Calculated properties

the first intermediate in the aqueous cleavage of the Ga-Sb bond of Ga(OH)2(H2O)-SbH2 (a cluster model of GaSb) by HCl, 3 further explicit waters, etchant at 1 mol/L, its parts already together, a path on which the metal first binds the new group; at this point: with the bond whole and a new group other than water on the metal by B3LYP-D4/C-PCM => gallium–antimony separation along the bond to the leaving group 2.624 Å, length of the new Ga-Cl bond 2.261 Å, angle between the newly formed bond and the leaving-group bond 118 degrees
second transition state in the aqueous cleavage of the Ga-Sb bond of Ga(OH)2(H2O)-SbH2 (a cluster model of GaSb) by acid hydrolysis with H3O⁺, 3 further explicit waters, etchant at 1 mol/L, hydrolysis; at this point: Ga-O forms and Ga-Sb breaks by B3LYP-D4/C-PCM => gallium–antimony separation along the bond to the leaving group 2.682 Å, imaginary-mode frequency ν_i (magnitude) 72 cm-1, internuclear distance of the nascent Ga–O bond 2.814 Å, bond angle between the attacking and departing groups 173 degrees
aqueous GaCl2(H2O)-SbH2, before any attack on the bond shown by the dash by B3LYP-D4/C-PCM => gallium–antimony separation along the bond to the leaving group 2.623 Å
the first transition state in the aqueous cleavage of the Ga-Sb bond of GaCl2(H2O)-SbH2 (a cluster model of GaSb) by HBr, 3 further explicit waters, etchant at 1 mol/L, its parts already together, a path on which the metal first binds the new group; at this point: Ga-Br forms and Ga-O breaks by B3LYP-D4/C-PCM => gallium–antimony separation along the bond to the leaving group 2.627 Å, imaginary-mode frequency ν_i (magnitude) 39 cm-1, internuclear distance of the nascent Ga–Br bond 3.068 Å, bond angle between the attacking and departing groups 83 degrees
transition state in the aqueous cleavage of the Ga-Sb bond of GaCl2(H2O)-SbH2 (a cluster model of GaSb) by OH⁻, 3 further explicit waters, etchant at 1 mol/L, hydrolysis; at this point: Ga-O forms, Ga-Sb breaks and 2 H transfers by B3LYP-D4/C-PCM => gallium–antimony separation along the bond to the leaving group 2.670 Å, imaginary-mode frequency ν_i (magnitude) 1226 cm-1, internuclear distance of the nascent Ga–O bond 2.053 Å, bond angle between the attacking and departing groups 84 degrees
first activated complex formed as HCl splits the gallium–antimony bond of GaCl2(H2O)-SbH2 (a cluster mimicking GaSb) in aqueous solution, 3 further explicit waters, etchant at 1 mol/L, its parts already together, a path on which the metal first binds the new group; at this point: Ga-Cl forms and Ga-O breaks by B3LYP-D4/C-PCM => gallium–antimony separation along the bond to the leaving group 2.627 Å, imaginary-mode frequency ν_i (magnitude) 42 cm-1, internuclear distance of the nascent Ga–Cl bond 2.902 Å, bond angle between the attacking and departing groups 83 degrees
TS2 for aqueous Ga–Sb hydrolysis of GaCl2(H2O)-SbH2 (GaSb cluster model) by H2O, 3 further explicit waters, in pure water, hydrolysis; at this point: Ga-Sb breaks by B3LYP-D4/C-PCM => gallium–antimony separation along the bond to the leaving group 3.025 Å, imaginary-mode frequency ν_i (magnitude) 73 cm-1
Ga(OH)2(H2O)-SbH2 dissolved in water, initial state, bond at the dash not yet attacked by B3LYP-D4/C-PCM => gallium–antimony separation along the bond to the leaving group 2.626 Å
second reaction intermediate (IM2) in the aqueous-phase Ga–Sb scission of the GaSb model cluster GaCl2(H2O)-SbH2 by HCl, 3 further explicit waters, etchant at 1 mol/L, its parts already together, a path on which the metal first binds the new group; at this point: with the bond whole and a new group other than water on the metal by B3LYP-D4/C-PCM => gallium–antimony separation along the bond to the leaving group 2.655 Å
third transition state (TS3) in the mechanism by which HF breaks the Ga–Sb bond of Ga(OH)2(H2O)-SbH2 (a cluster representing GaSb) in water, 3 further explicit waters, etchant at 1 mol/L, a path on which the metal first binds the new group; at this point: H transfer by B3LYP-D4/C-PCM => gallium–antimony separation along the bond to the leaving group 4.188 Å, imaginary-mode frequency ν_i (magnitude) 1288 cm-1